the reaction AlHCl2* → AlCl2* + H* on Mo(110) | harmonic transition-state theory on optB88-vdW//rev-vdW-DF2 (remark: the same calculation in rev-vdW-DF2 missed its lab check on barriers) | log10 of the forward rate constant in s⁻¹ (200 °C): 12.4 | log10 of the forward rate constant in s⁻¹ (300 °C): 12.6 | log10 of the forward rate constant in s⁻¹ (400 °C): 12.7 | log10 of the backward rate constant in s⁻¹ (300 °C, per site at unit coverages): 10.9 | log10 of the reaction probability per collision from the gas (300 °C): 0.0
β-Si$_3$N$_4$(0001) slab terminated by 6.0 NH$_2$ and 6.0 NH per square nanometer of surface, C atom (in C6H15O3Si; bonded to 3 H and C; one of 3 alike) of the adsorbed product of the step N-H* + Si(OEt)4 → N-Si(OEt)3* + EtOH, coverage 0.67 per nm² | HSE06 ΔSCF on r2SCAN+rVV10 geometries (remark: not checked against measurements; the product may have lower forms) | core-level C 1s binding-energy shift (relative to C bonded to 3 H and C in gaseous Si(OEt)4): -1.11 eV
F at the (10-11)[1-210] symmetric tilt grain boundary in hcp Ru, one solute atom per 0.66 nm² | DFT (PBEsol) (remark: only its sign in r2SCAN was checked against measurements) | Rice-Wang change in the work of separation per solute atom (negative if embrittling) (solute at its most stable site on either fracture surface): -4.71 eV
SiHMe3 adsorbed on Si(100)-(2×1), with one F on each dimer atom, coverage 0.85 per nm², intact | r2SCAN+rVV10 (remark: at best metastable, as a reacted form is lower in r2SCAN+rVV10) | shortest nonbonded distance from adsorbate Si to surface F: 3.23 Å | largest change in Si-H bond length on adsorption: 0.025 Å
ZnEt2 adsorbed on fluorinated monoclinic ZrO2(-111), with 18.0 F per nm², coverage 0.75 per nm², intact | rev-vdW-DF2//r2SCAN+rVV10 (remark: not checked against measurements; the surface is metastable, as it has a lower form; a bond of the surface opens) | adsorption energy (negative if bound): -0.46 eV
layered hexagonal phase of GaN with a gadolinium cation fraction of 16.7%, constrained to stay flat, clamped to the wurtzite phase's (0001) plane at +2% biaxial strain, one quasi-random Ga40Gd8N48 cell | r2SCAN meta-GGA (remark: not checked against measurements) | lattice constant a: 3.364 Å | lattice constant c: 5.022 Å
reaction Ni(Cp)* → Ni* + (Cp)* on Ni-terminated δ-Ni2Si(100) (axes b < a < c) | rev-vdW-DF2 (remark: this method missed its lab check; the saddle has no imaginary mode on a rigid slab) | activation barrier from the adsorbed reactant: 0.60 eV
a-SiO$_2$ with 4.1 OH/nm², etch step (*O)3Si(OH) + HBr(g) → (*O)3SiBr + H2O(g) (HBr replacing OH), at a site where one Si atom starts bonded to O at 1.59, O at 1.61, O at 1.64, O at 1.65 Å, 1.45 nm² cell | HSE06-D3(BJ)//r2SCAN+rVV10 (remark: not checked against measurements; one patch of a glass that a learned potential made; one site of one small amorphous model; the surface is metastable, as it has a lower form) | adsorption energy before reaction (negative if bound): -0.48 eV | reaction energy (from the separated reactants to the separated products): 0.55 eV | reaction energy (from the separated reactants to the adsorbed products, before desorption): 0.31 eV | desorption energy of the gaseous product: 0.23 eV
third intermediate in the aqueous cleavage of the Ge-Ge bond of Ge(OH)2-Ge on an edge of a ten-atom cage cut from germanium and capped with H, as on a (100) face (a cluster model of germanium) by HF, 3 further explicit waters, etchant at 1 mol/L, associative path; at this point: with the bond broken and a new group on the center | ωB97M-V/SMD//B3LYP-D4 | intrinsic atomic orbital charge on the central Ge: 1.38 e | intrinsic atomic orbital charge on the leaving Ge: -0.40 e | Ge-F Wiberg bond order (new bond): 0.64
gas-phase reaction Y(EtCp)3 + H2O → Y(EtCp)2(OH) + EtCpH | ωB97M(2)//PBE0-D3(BJ) (remark: not checked against measurements) | reaction enthalpy at 298 K: 21.2 kJ/mol
MgCl$_2$(10$\bar{1}$4) facet, reaction Mg* + pyridine(g) → Mg(py)* (py = pyridine) at a top Mg atom (originally bonded to 5 Cl), 1.56 nm² cell | HSE06-D3(BJ)//r2SCAN+rVV10 (remark: not checked against measurements) | reaction energy of the ligand's uptake: -1.27 eV
Pbcn HfO$_2$ (111) slab in vacuum (5 cation layers), indexed on a 4.9 × 5.7 × 5.2 Å cell, at -3% biaxial strain, bare | r2SCAN+rVV10 (remark: this method missed its lab check; the film left that phase as it relaxed, and what it became depends on the search) | change from the bulk in the spacing between cation layers 1 and 2 (counted from the surface, mean of both faces): -6.6 % | change from the bulk in the spacing between cation layers 2 and 3 (counted from the surface, mean of both faces): -5.1 %
one F atom replacing one O atom in a-InGaZnO$_4$, at an O site originally bonded to Ga at 1.83 Å, In at 2.11 Å, In at 2.18 Å, In at 2.27 Å | HSE06 (relaxed in HSE06) (remark: a learned potential made the glass; not checked against measurements; one site in one model) | reaction energy of filling the O vacancy (negative if favourable) (from ½F2, charge 0 when empty and +1 when filled, Fermi level at the conduction band minimum): -4.31 eV | reaction energy of filling the O vacancy (negative if favourable) (from ½F2, charge +2 when empty and +1 when filled, Fermi level at the conduction band minimum): -4.98 eV
an O vacancy near the interface of SiO2 on Si0.75Ge0.25(001) strained to Si, 2.7 Å into the amorphous SiO2 from interface 1, at a site bonded to 2 Si | HSE06 hybrid DFT (remark: one site in one model; one charge is only metastable; this method missed its lab check) | transition level above valence band of Si0.75Ge0.25 (+1/0): -2.93 eV | transition level below conduction band of Si0.75Ge0.25 (+1/0): 3.84 eV | transition level above valence band of amorphous SiO2 (+1/0): 0.98 eV | transition level below conduction band of amorphous SiO2 (+1/0): 6.50 eV
gas-phase reaction W(OtBu)5 → W(OH)(OtBu)4 + Me2C=CH2 | transition-state theory on PBE0-D3(BJ)//ωB97M-V (remark: not checked against measurements; the functionals disagree widely) | log10 of the high-pressure rate constant in s⁻¹ (200 °C): -3.7 | log10 of the high-pressure rate constant in s⁻¹ (300 °C): -0.7 | log10 of the high-pressure rate constant in s⁻¹ (400 °C): 1.5
the second intermediate in the aqueous cleavage of the Si-O bond of Si(OH)3-OSiF3 (a cluster model of SiO2) by water (helped by H3PO4), 3 further explicit waters, etchant at 1 mol/L, associative path; at this point: adduct | B3LYP-D4/C-PCM | Si-O distance (bond to the leaving group): 1.787 Å
monoclinic HfO2(010) between Mo(110) electrodes, O atom (bonded to 2 Mo at 2.15 to 2.27 Å and 2 Hf at 2.17 to 2.21 Å; 1.6 Å into the monoclinic HfO2(010) from the electrode's outer plane) in a stack | PBEsol ΔSCF on r2SCAN geometries (remark: atoms' shifts narrowly missed their lab check; one small model of the interface; the oxide's binding energies are probably too high) | core-level O 1s binding energy (from the Fermi level, calibrated to one measured line): 531.03 eV
α-gallium nitride, substitutional P impurity at the Ga site, charge +2, no free-carrier scattering, 1e20 defects/cm³, averaged over directions | r2SCAN + T-matrix and Boltzmann transport (remark: this method missed its lab check on dopants that give free carriers) | lattice thermal conductivity at 300 K (with only the defect's mass change): 180 W/(m K)
gas-phase reaction WHF3 → WF2 + HF | CCSD(T)//PBE0-D3(BJ) (remark: not checked against measurements; spin-orbit coupling is treated only roughly; a ground state's spin is unsure) | reaction enthalpy at 298 K: 230.0 kJ/mol
a-InZnO (In:Zn = 1:1), O atom (of a hydroxyl; neighbours Zn at 1.99 Å (which has 4 O), In at 2.20 Å (6 O), In at 2.27 Å (6 O); H at 1.023 Å; 1.02 Å from the defect) at interstitial H (charge -1; as a hydroxyl; nearest metals Zn at 2.0 Å, In at 2.4 Å, In at 2.7 Å, In at 2.7 Å and In at 3.0 Å) | r2SCAN ΔSCF (remark: a learned potential made the glass; metals trap two of the electrons, and in HSE06 such forms are almost never as stable as charge +1; without the cell's charged background, about 0.2 eV higher per unit of positive charge) | core-level O 1s binding-energy shift (relative to its element's mean in the defect-free film): 0.66 eV
vanadium-doped 2H-WS$_2$ (P63/mmc) at a doping level of 7.7×10²⁰ atoms/cm³ (4.17% W-site substitution), bulk layered crystal, periodic array of neutral dopants, at the undoped r2SCAN+rVV10 lattice, no spin-orbit coupling | LAK on r2SCAN+rVV10 geometries (remark: not checked against measurements) | mean energy of the V d level in the conduction band (above the valence band edge): 1.79 eV | bottom of the V d level in the conduction band (above the valence band edge): 1.28 eV | top of the V d level in the conduction band (above the valence band edge): 2.32 eV | filling of the V d level in the conduction band: 0.0 % | share on V of the V d level in the conduction band: 32 %
gaseous CoCp, name: (cyclopentadienyl)cobalt | CCSD(T)//ωB97X-D3(BJ) (remark: not checked against measurements) | vertical electron affinity: 0.82 eV
zinc-blende aluminum phosphide, substitutional Sb impurity at the Al site, neutral | HSE06 hybrid DFT (remark: from a small supercell, whose images affect the defect strongly; rough, as an atom is too loosely held to be harmonic; the force constants are rough) | on-site force constant of Sb (in any direction): 9.4 eV/Å²
gaseous TiCp2, name: bis(cyclopentadienyl)titanium | ωB97X-D3(BJ) | Hirshfeld charge on the Ti atom: 0.22 e | Hirshfeld charge on each cyclopentadienyl ligand: -0.11 e | Hirshfeld spin population on the Ti atom: 1.70 | Hirshfeld spin population on each cyclopentadienyl ligand: 0.15